DFT results

At the HSE06+D3(BJ) level, an O-vacancy–2H complex near the interface of an amorphous HfO2 overlayer on monolayer WS2 (1.1 Å into the amorphous HfO2 from interface 1) (remark: one site in one model; the passivant doesn't stay bonded at the defect; this method missed its lab check) shows an isotropic Hf-177 hyperfine coupling of the atom with the most spin (charge state +3) of 291.0 MHz.
According to HSE06, O vacancy near the amorphous HfO2/amorphous Al2O3 interface (5.5 Å into the amorphous HfO2 from interface 1, at a site bonded to 3 Hf) (remark: one site in one model; this method missed its lab check) has an isotropic Hf-177 hyperfine coupling of the atom with the most spin (charge state +1) of 454.2 MHz.